Simulation summary

an α-In2Se3-type monolayer of In2S3, at +1% biaxial strain, in a form that is polar, but stacked as AbBaC, on the polar form's lattice
functional: r²SCAN+rVV10
remark: not checked against measurements
energy relative to the polar form: 4.21 meV per 5-atom cell